Relaxed structures from a DFT study of the As vacancy at the As core of the Frank partial of vacancy type in GaAs (F-43m)

They can include metastable forms and reference structures, such as a clean host or a free molecule. Learned potentials proposed many of the starting structures, and made any amorphous part.

The defect in the dipole's cell (As307Ga308, charge +2, net moment 1 μB), relaxed in r2SCAN:
615
Lattice="21.3215 -21.2769 -1.8854 20.0624 21.2769 1.9412 0 0 16.0337" pbc="T T T"
Ga 26.295 -11.037 0.041
As 26.298 -8.579 0.036
Ga 28.541 -7.604 0.007
As 33.072 -7.437 0.032
As 21.714 -5.302 0.049
As 28.515 -5.197 0.02
Ga 24.017 -4.539 0.039
As 7.93 -4.149 0.047
Ga 30.557 -3.87 0.034
Ga 10.299 -3.627 -0.015
Ga 3.353 -2.947 0.048
As 24.103 -2.103 0.036
Ga 29.545 -1.688 0.038
Ga 26.369 -1.22 0.024
Ga 12.716 -1.053 -0.018
As 19.113 -18.332 0.104
Ga 21.499 -17.569 0.113
As 21.592 -15.107 0.087
Ga 23.949 -14.33 0.081
Ga 16.951 -14.096 0.086
As 23.976 -11.868 0.059
As 17.007 -11.629 0.076
Ga 19.353 -10.944 0.07
Ga 12.435 -10.406 0.085
As 19.384 -8.491 0.063
As 12.45 -7.946 0.097
Ga 21.708 -7.75 0.053
Ga 14.816 -7.386 0.064
Ga 7.879 -6.633 0.055
Ga 35.277 -6.245 0.055
As 14.848 -4.941 0.058
Ga 17.201 -4.337 0.06
As 35.283 -3.721 0.055
Ga 37.641 -2.839 0.064
As 17.265 -1.911 0.085
Ga 19.582 -1.161 0.062
As 3.497 -0.462 0.067
As 37.711 -0.344 0.061
Ga 9.477 7.584 1.798
As 14.098 7.663 1.933
As 9.538 10.041 1.873
Ga 11.688 11.355 1.914
Ga 29.692 -10.604 2.015
As 29.767 -8.143 2.028
Ga 25.158 -7.762 2.043
Ga 31.895 -6.76 2.038
As 25.156 -5.31 2.041
Ga 27.415 -4.38 2.026
As 31.892 -4.254 2.039
As 4.509 -3.825 2.047
As 27.729 -1.949 2.031
Ga 23.001 -1.242 2.047
As 34.068 -0.294 2.049
Ga 4.802 0.333 2.048
Ga 31.876 1.001 2.036
As 22.984 1.186 2.044
Ga 25.297 1.961 2.035
Ga 18.472 2.112 2.05
As 4.973 2.831 2.038
As 32.16 3.483 2.029
Ga 34.545 4.036 2.033
As 25.3 4.367 2.03
Ga 27.648 4.933 2.027
Ga 20.82 5.316 2.04
As 7.366 6.201 1.961
As 34.657 6.523 2.022
As 27.729 7.366 2.014
As 20.853 7.753 1.997
Ga 30.108 7.864 2.017
Ga 23.171 8.491 2.003
Ga 16.343 8.6 1.975
As 30.13 10.323 2.01
As 23.197 10.935 1.99
As 16.312 11.039 1.957
Ga 25.538 11.614 1.998
Ga 18.62 11.878 1.973
As 25.574 14.067 1.99
As 18.642 14.333 1.964
Ga 20.982 15.114 1.977
As 21.047 17.574 1.972
As 22.693 -18.396 2.123
Ga 17.942 -17.482 2.106
As 25.137 -15.138 2.09
As 18.068 -15.003 2.091
Ga 20.429 -14.27 2.09
Ga 27.483 -14.286 2.074
As 20.485 -11.806 2.074
As 27.487 -11.783 2.053
As 13.552 -11.332 2.078
Ga 22.821 -11.039 2.064
Ga 15.903 -10.713 2.078
As 22.847 -8.58 2.055
As 15.927 -8.257 2.075
As 8.966 -7.56 2.066
Ga 18.275 -7.619 2.068
Ga 11.316 -6.967 2.072
As 18.298 -5.177 2.069
As 11.332 -4.469 2.086
Ga 20.615 -4.448 2.055
Ga 13.728 -4.064 2.052
Ga 6.894 -3.156 2.053
Ga 34.059 -2.918 2.052
As 20.689 -2.009 2.061
As 13.685 -1.617 2.132
Ga 16.092 -1.066 2.051
As 7.168 -0.639 2.066
Ga 38.951 0.466 2.063
As 16.153 1.336 2.108
Ga 7.372 3.635 2.066
As 18.516 4.539 2.075
Ga 13.938 5.282 2.219
As 11.541 4.757 2.646
As 12.6 1.615 3.36
As 10.851 6.943 3.685
Ga 12.916 8.323 3.914
As 12.898 10.749 3.926
As 15.154 14.273 3.948
As 26.291 -8.575 4.049
Ga 28.522 -7.576 4.029
As 33.076 -7.434 4.042
As 28.505 -5.178 4.037
Ga 24.02 -4.54 4.047
Ga 30.558 -3.87 4.042
Ga 3.354 -2.95 4.044
Ga 29.548 -1.688 4.025
Ga 19.549 -1.157 4.047
Ga 26.374 -1.225 4.046
As 3.497 -0.465 4.024
Ga 1.159 0.41 4.013
As 30.537 0.509 4.045
Ga 35.361 0.525 4.046
As 26.398 1.156 4.046
Ga 21.842 2.032 4.037
Ga 14.862 2.15 4.048
As 35.622 3.056 4.042
Ga 3.764 3.663 4.03
As 28.738 4.125 4.049
As 21.908 4.463 4.045
Ga 31.127 4.484 4.046
Ga 24.222 5.201 4.048
As 31.215 6.942 4.027
Ga 33.58 7.482 4.028
As 24.275 7.63 4.009
As 17.453 7.799 3.993
Ga 26.617 8.281 3.996
Ga 19.751 8.6 4.001
As 26.648 10.717 3.997
As 19.758 11.047 3.982
Ga 29.023 11.251 4.009
Ga 15.14 11.801 3.957
Ga 22.085 11.807 3.991
As 22.127 14.264 3.982
Ga 24.479 14.976 3.996
Ga 17.474 15.146 3.964
As 17.506 17.613 3.957
Ga 19.874 18.412 3.97
As 19.97 20.888 3.965
As 19.114 -18.334 4.114
Ga 21.501 -17.574 4.124
As 21.588 -15.112 4.097
Ga 23.943 -14.335 4.09
Ga 16.948 -14.101 4.091
As 23.969 -11.87 4.071
As 17.006 -11.634 4.079
Ga 26.284 -11.035 4.055
Ga 19.352 -10.945 4.077
Ga 12.441 -10.394 4.067
As 19.386 -8.493 4.069
As 12.451 -7.935 4.051
Ga 21.709 -7.75 4.06
Ga 14.81 -7.356 4.074
Ga 7.858 -6.642 4.07
Ga 35.281 -6.239 4.061
As 21.716 -5.303 4.057
As 14.833 -4.904 4.075
Ga 17.187 -4.31 4.067
As 7.896 -4.169 4.074
As 35.284 -3.717 4.055
Ga 37.642 -2.835 4.072
As 24.107 -2.106 4.051
As 17.224 -1.883 4.059
As 37.712 -0.341 4.065
As 19.527 1.275 4.073
As 8.556 2.626 4.095
Ga 17.4 5.369 4.08
Ga 10.257 -3.641 4.19
Ga 12.611 -0.604 4.21
Ga 8.226 0.132 4.195
As 15.12 4.529 4.165
Ga 11.013 3.116 4.438
As 10.306 -1.225 4.849
Ga 28.614 1.834 4.802
Ga 9.6 7.382 5.832
As 9.604 9.924 5.838
As 7.397 6.151 5.942
As 14.061 7.642 5.949
Ga 11.685 11.355 5.924
As 27.5 -11.801 6.046
Ga 29.721 -10.646 5.963
As 29.777 -8.172 6.012
Ga 31.895 -6.764 6.044
Ga 27.417 -4.374 6.047
As 31.891 -4.253 6.05
As 27.75 -1.946 6.046
Ga 22.973 -1.251 6.047
Ga 31.935 0.881 6.048
As 22.931 1.176 6.036
Ga 25.217 1.921 6.033
As 4.975 2.825 6.041
As 32.156 3.419 6.038
Ga 34.53 4.028 6.044
As 25.34 4.349 6.033
Ga 27.673 5.067 6.031
As 34.654 6.516 6.035
As 27.713 7.464 6.02
As 20.86 7.747 6.007
Ga 30.11 7.886 6.024
Ga 23.175 8.489 6.012
Ga 16.307 8.585 5.987
As 30.136 10.341 6.017
As 23.192 10.929 5.999
As 16.308 11.032 5.967
Ga 25.537 11.587 6.007
Ga 18.615 11.875 5.981
As 25.563 14.041 6.002
As 18.64 14.332 5.971
Ga 20.98 15.112 5.982
As 21.048 17.573 5.974
As 22.699 -18.398 6.134
Ga 17.939 -17.483 6.113
As 25.146 -15.142 6.092
As 18.065 -15.003 6.098
Ga 20.425 -14.27 6.096
Ga 27.502 -14.309 6.06
As 20.483 -11.806 6.082
As 13.54 -11.311 6.085
Ga 22.817 -11.037 6.073
Ga 15.899 -10.722 6.079
As 22.847 -8.578 6.064
As 15.924 -8.271 6.067
Ga 25.157 -7.757 6.053
As 8.97 -7.576 6.072
Ga 18.27 -7.622 6.069
Ga 11.354 -7.103 6.082
As 25.158 -5.307 6.052
As 18.291 -5.182 6.064
As 11.402 -4.673 6.087
Ga 20.607 -4.453 6.057
Ga 13.728 -4.007 6.085
As 4.456 -3.857 6.056
Ga 6.817 -3.191 6.074
Ga 34.074 -2.936 6.062
As 20.656 -2.016 6.054
As 13.826 -1.554 6.117
Ga 16.178 -1.018 6.088
As 6.885 -0.67 6.096
As 34.128 -0.326 6.058
Ga 4.647 0.345 6.061
Ga 38.96 0.463 6.073
As 16.026 1.385 6.088
Ga 18.371 2.13 6.067
Ga 7.406 3.601 6.056
As 18.498 4.551 6.084
Ga 20.807 5.308 6.051
Ga 13.898 5.229 6.154
As 11.543 4.536 6.418
Ga 28.612 1.836 7.274
As 10.31 -1.228 7.366
As 10.87 6.912 7.817
Ga 12.869 8.336 7.924
As 12.901 10.762 7.936
Ga 28.543 -7.608 8.031
As 28.516 -5.2 8.044
Ga 10.258 -3.66 7.994
As 24.105 -2.103 8.045
Ga 26.37 -1.219 8.037
Ga 8.232 0.116 8.012
As 30.532 0.51 8.045
As 26.394 1.161 8.027
As 19.563 1.267 8.029
Ga 21.866 2.028 8.045
As 35.621 3.052 8.049
Ga 3.776 3.66 8.032
As 28.735 4.129 8.019
As 21.92 4.46 8.045
Ga 31.126 4.485 8.026
Ga 24.228 5.199 8.021
As 31.214 6.944 8.027
Ga 33.575 7.497 8.032
As 24.273 7.627 8.021
As 17.453 7.802 7.997
Ga 26.614 8.275 8.042
Ga 19.751 8.596 8.005
As 26.64 10.708 8.022
As 19.753 11.042 7.99
Ga 29.012 11.244 8.02
Ga 15.14 11.812 7.963
Ga 22.078 11.797 8
As 15.156 14.284 7.958
As 22.109 14.25 7.991
Ga 24.456 14.953 8
Ga 17.477 15.153 7.972
As 17.512 17.62 7.966
Ga 19.883 18.417 7.978
As 19.996 20.892 7.974
As 19.11 -18.334 8.12
Ga 21.496 -17.571 8.126
As 21.589 -15.109 8.101
Ga 23.945 -14.33 8.089
Ga 16.949 -14.097 8.099
As 23.975 -11.867 8.074
As 17.005 -11.63 8.085
Ga 26.295 -11.037 8.05
Ga 19.351 -10.945 8.083
Ga 12.432 -10.407 8.102
As 26.298 -8.579 8.053
As 19.384 -8.493 8.072
As 12.447 -7.95 8.111
Ga 21.707 -7.75 8.066
Ga 14.813 -7.391 8.069
As 33.073 -7.435 8.056
Ga 7.858 -6.653 8.073
Ga 35.279 -6.243 8.077
As 21.714 -5.304 8.059
As 14.846 -4.953 8.055
Ga 24.016 -4.538 8.053
Ga 17.193 -4.33 8.071
As 7.895 -4.184 8.068
Ga 30.558 -3.873 8.056
As 35.284 -3.72 8.075
Ga 3.349 -2.955 8.064
Ga 37.643 -2.839 8.083
As 17.247 -1.907 8.083
Ga 29.548 -1.69 8.059
Ga 19.564 -1.164 8.072
Ga 12.619 -0.714 8.098
As 3.488 -0.47 8.086
As 37.712 -0.344 8.079
Ga 1.154 0.407 8.056
Ga 35.361 0.523 8.072
As 8.551 2.634 8.107
Ga 17.376 5.375 8.086
Ga 14.999 2.169 8.19
As 15.074 4.559 8.158
Ga 10.933 3.403 8.467
As 12.659 1.625 8.947
Ga 9.512 7.512 9.769
As 14.09 7.695 9.938
As 9.561 10 9.87
Ga 11.687 11.355 9.935
Ga 29.709 -10.645 10.017
As 29.776 -8.174 10.044
Ga 27.412 -4.378 10.044
As 27.726 -1.948 10.047
As 22.998 1.185 10.045
Ga 25.306 1.961 10.045
As 32.158 3.483 10.046
Ga 34.544 4.037 10.05
As 25.301 4.367 10.045
Ga 27.649 4.932 10.043
Ga 20.827 5.317 10.046
As 7.386 6.158 9.951
As 34.655 6.523 10.038
As 27.728 7.365 10.03
As 20.851 7.753 10.02
Ga 30.107 7.864 10.033
Ga 23.167 8.486 10.022
Ga 16.34 8.605 9.995
As 30.127 10.322 10.025
As 23.189 10.927 10.009
As 16.314 11.045 9.974
Ga 25.529 11.602 10.016
Ga 18.62 11.88 9.99
As 25.557 14.048 10.007
As 18.641 14.334 9.981
Ga 20.979 15.112 9.994
As 21.043 17.571 9.989
As 22.688 -18.399 10.135
Ga 17.94 -17.481 10.122
As 25.132 -15.142 10.093
As 18.067 -15.002 10.106
Ga 20.428 -14.269 10.104
Ga 27.479 -14.295 10.052
As 20.484 -11.806 10.089
As 27.488 -11.794 10.056
As 13.551 -11.335 10.095
Ga 22.819 -11.038 10.078
Ga 15.904 -10.723 10.09
As 22.845 -8.579 10.07
As 15.93 -8.271 10.078
Ga 25.155 -7.762 10.057
As 8.958 -7.571 10.084
Ga 18.277 -7.626 10.078
Ga 11.307 -6.982 10.089
Ga 31.896 -6.772 10.063
As 25.154 -5.31 10.056
As 18.305 -5.187 10.069
As 11.318 -4.492 10.094
Ga 20.619 -4.453 10.065
As 31.893 -4.262 10.061
Ga 13.723 -4.139 10.061
As 4.493 -3.843 10.068
Ga 6.876 -3.195 10.083
Ga 34.059 -2.921 10.072
As 20.699 -2.015 10.058
As 13.709 -1.733 10.067
Ga 23.007 -1.243 10.055
Ga 16.09 -1.079 10.069
As 7.14 -0.692 10.102
As 34.066 -0.296 10.067
Ga 4.795 0.316 10.068
Ga 38.95 0.464 10.083
Ga 31.874 1.001 10.054
As 16.262 1.317 10.06
Ga 18.535 2.117 10.05
As 4.986 2.816 10.054
Ga 7.399 3.587 10.083
As 18.529 4.541 10.064
Ga 13.951 5.309 10.182
As 11.548 4.746 10.639
As 12.727 1.537 11.436
As 10.828 6.912 11.705
Ga 12.895 8.299 11.926
As 12.892 10.729 11.948
Ga 28.523 -7.585 12.038
As 28.505 -5.184 12.05
As 17.268 -1.913 12.045
Ga 29.544 -1.688 12.042
As 3.498 -0.472 12.048
Ga 1.158 0.406 12.035
Ga 21.889 2.031 12.049
Ga 15.06 2.167 11.96
Ga 3.755 3.66 12.032
As 31.214 6.94 12.043
Ga 33.578 7.481 12.045
As 24.277 7.629 12.026
As 17.446 7.798 12.014
Ga 26.618 8.278 12.014
Ga 19.746 8.601 12.024
As 26.644 10.712 12.014
As 19.753 11.045 12.001
Ga 29.018 11.245 12.027
Ga 15.135 11.788 11.975
Ga 22.079 11.802 12.01
As 15.152 14.263 11.968
As 22.118 14.256 12.001
Ga 24.469 14.963 12.013
Ga 17.47 15.14 11.983
As 17.505 17.608 11.976
Ga 19.872 18.408 11.989
As 19.969 20.884 11.986
As 19.112 -18.334 12.129
Ga 21.499 -17.573 12.137
As 21.589 -15.11 12.111
Ga 23.946 -14.334 12.1
Ga 16.949 -14.101 12.109
As 23.97 -11.87 12.084
As 17.005 -11.634 12.097
Ga 26.285 -11.039 12.062
Ga 19.352 -10.947 12.094
Ga 12.439 -10.399 12.085
As 26.29 -8.579 12.061
As 19.385 -8.495 12.085
As 12.452 -7.941 12.069
Ga 21.709 -7.751 12.077
As 33.078 -7.457 12.065
Ga 14.821 -7.4 12.088
Ga 7.861 -6.646 12.092
Ga 35.278 -6.251 12.081
As 21.715 -5.304 12.072
As 14.859 -4.962 12.067
Ga 24.018 -4.54 12.064
Ga 17.206 -4.337 12.073
As 7.902 -4.171 12.104
Ga 30.554 -3.87 12.058
As 35.282 -3.726 12.074
Ga 3.35 -2.957 12.064
Ga 37.64 -2.84 12.09
As 24.106 -2.105 12.066
Ga 19.584 -1.168 12.052
Ga 26.372 -1.223 12.062
Ga 12.674 -0.799 12.086
As 37.709 -0.344 12.083
As 30.535 0.509 12.063
Ga 35.359 0.525 12.063
As 26.394 1.158 12.065
As 19.592 1.264 12.061
As 8.578 2.626 12.129
As 35.621 3.056 12.058
As 28.735 4.123 12.068
As 15.168 4.542 12.121
As 21.912 4.463 12.057
Ga 31.125 4.483 12.063
Ga 24.224 5.201 12.065
Ga 17.441 5.373 12.071
Ga 10.267 -3.656 12.2
Ga 8.239 0.133 12.193
Ga 11.047 3.147 12.429
As 10.349 -1.22 12.832
Ga 28.611 1.833 12.822
Ga 9.548 7.33 13.834
As 7.343 6.153 13.941
As 9.606 9.877 13.858
Ga 29.716 -10.653 13.976
As 29.778 -8.178 14.021
As 13.92 -1.63 14.023
As 16.142 1.337 14.003
As 4.95 2.829 14.045
Ga 27.671 5.066 14.05
As 13.98 7.521 13.963
As 27.714 7.462 14.038
As 20.865 7.746 14.023
Ga 30.111 7.882 14.042
Ga 16.243 8.522 14.002
Ga 23.179 8.49 14.029
As 30.135 10.336 14.034
As 23.193 10.93 14.016
As 16.281 10.985 13.985
Ga 11.689 11.324 13.951
Ga 25.538 11.587 14.024
Ga 18.593 11.85 14
As 25.564 14.041 14.02
As 18.628 14.312 13.99
Ga 20.97 15.101 14.002
As 21.041 17.564 13.995
As 22.694 -18.396 14.149
Ga 17.941 -17.481 14.13
As 25.138 -15.138 14.109
As 18.068 -15.001 14.116
Ga 20.429 -14.269 14.114
Ga 27.489 -14.299 14.087
As 20.484 -11.805 14.1
As 27.492 -11.796 14.061
As 13.542 -11.313 14.103
Ga 22.82 -11.038 14.09
Ga 15.902 -10.727 14.103
As 22.846 -8.579 14.082
As 15.927 -8.277 14.096
Ga 25.157 -7.761 14.069
As 8.977 -7.576 14.091
Ga 18.273 -7.628 14.09
Ga 11.359 -7.105 14.102
Ga 31.894 -6.765 14.057
As 25.156 -5.309 14.068
As 18.296 -5.188 14.085
As 11.416 -4.667 14.104
Ga 20.612 -4.456 14.078
Ga 27.415 -4.375 14.058
As 31.89 -4.254 14.063
Ga 13.766 -4.09 14.069
As 4.472 -3.842 14.077
Ga 6.836 -3.162 14.099
Ga 34.073 -2.937 14.077
As 20.665 -2.019 14.075
As 27.744 -1.945 14.061
Ga 22.981 -1.251 14.068
Ga 16.268 -1.072 14.085
As 6.936 -0.625 14.135
As 34.127 -0.326 14.075
Ga 4.663 0.348 14.075
Ga 38.958 0.463 14.089
Ga 31.934 0.881 14.064
As 22.936 1.176 14.068
Ga 25.22 1.92 14.06
Ga 18.479 2.127 14.051
As 32.156 3.419 14.055
Ga 7.361 3.615 14.075
Ga 34.53 4.028 14.061
As 25.337 4.349 14.053
As 18.508 4.55 14.097
Ga 13.878 5.071 14.112
Ga 20.817 5.308 14.067
As 34.654 6.516 14.052
As 12.227 3.302 14.577
Ga 28.611 1.835 15.296
As 10.372 -1.134 15.36
As 10.713 6.842 15.88
Ga 8.275 0.285 16.037
Ga 3.766 3.665 16.049
As 28.735 4.129 16.037
Ga 31.126 4.484 16.044
Ga 24.226 5.2 16.042
As 31.215 6.942 16.045
As 24.276 7.628 16.038
As 17.448 7.8 16.005
Ga 12.832 8.209 15.966
Ga 19.752 8.597 16.015
As 12.877 10.67 15.959
As 26.643 10.71 16.04
As 19.753 11.042 16.006
Ga 29.016 11.242 16.039
Ga 15.114 11.768 15.981
Ga 22.081 11.801 16.017
As 15.145 14.253 15.975
As 22.116 14.255 16.009
Ga 24.465 14.964 16.017
Ga 17.466 15.137 15.99
As 17.506 17.608 15.983
Ga 19.877 18.411 15.996
As 19.992 20.888 15.992
Ga 1.158 0.409 16.069
As 30.533 0.51 16.062
Ga 35.361 0.524 16.087
As 26.394 1.16 16.053
As 19.555 1.27 16.072
Ga 21.864 2.029 16.077
Ga 15.371 2.257 16.077
As 8.59 2.858 16.108
As 35.623 3.053 16.065
As 21.915 4.461 16.069
Ga 17.411 5.378 16.119
Ga 33.576 7.496 16.05
Ga 26.617 8.277 16.059
As 15.08 4.596 16.187
Ga 10.77 4.362 16.257
